DFT results

(110) B1 neptunium monotelluride surface, 8.6-Å-thick slab by DFT-PBEsol => work function 3.32 eV
orthorhombic MoPd5 intermetallic (Cmmm, no. 65), (010)-oriented surface, 5.8-Å-thick slab by DFT-r2SCAN => work function 4.38 eV
(001) B1 cadmium oxide surface, 21.2-Å-thick slab by DFT (LDA) (remark: doubtful) => work function 5.19 eV
orthorhombic BaSr2RhO5 (barium strontium rhodium oxide) (Immm, no. 71), (010)-oriented surface, 8.9-Å-thick slab by optPBE-vdW => work function 4.18 eV
tetragonal SrIr2Si2 (strontium iridium silicide) (I4/mmm, no. 139), (100)-oriented surface, 4.1-Å-thick slab by DFT (LDA) => work function 4.26 eV
tetragonal TiTaIr2 intermetallic (P4/mmm, no. 123), (110)-oriented surface, 4.1-Å-thick slab by DFT (LDA) => work function 4.65 eV
orthorhombic Mg3Pd3Ga2 intermetallic (Cmcm, no. 63), (110)-oriented surface, 7.7-Å-thick slab by DFT-HSE06 => work function 3.87 eV
tetragonal Hf3MnIr2 intermetallic (P4/mmm, no. 123), (110)-oriented surface, 6.9-Å-thick slab by r²SCAN+rVV10 => work function 4.26 eV
Zr3Se (zirconium selenide), (110) surface slab, thickness ≈ 8 Å by DFT-r2SCAN => work function 3.23 eV
MoNbS2Se2, point defect P_S (next to 1 Mo and 2 Nb) in a sheet, 1/12 substitution by DFT-PBEsol (remark: doubtful) => work function 5.50 eV
OsAl intermetallic, (110) surface slab, thickness ~11 Å, Ru replacing the outermost Os atoms by PBEsol+SOC => work function 4.81 eV
tetragonal BaIrPdIn2 intermetallic (P4/nmm, no. 129), (100)-oriented surface, 7.0-Å-thick slab by vdW-DF2 => work function 3.98 eV
tetragonal MgLaY intermetallic (I4mm, no. 107), (100)-oriented surface, 5.6-Å-thick slab by DFT-r2SCAN => work function 2.87 eV
trigonal Cu2SnP2 (copper tin phosphide) (P-3m1, no. 164), (10-11)-oriented surface, 5.9-Å-thick slab by DFT-PBEsol => work function 4.77 eV
tetragonal PtNi2 intermetallic (I4_1/amd, no. 141), (001)-oriented surface, 11.0-Å-thick slab by DFT-r2SCAN => work function 5.26 eV
Zr6CuAs2 (zirconium copper arsenide), (10-10) surface slab, thickness ≈ 13 Å, indices referred to the ordered cell, Nb substituted for the outermost Zr by DFT-HSE06 (remark: doubtful) => work function 3.73 eV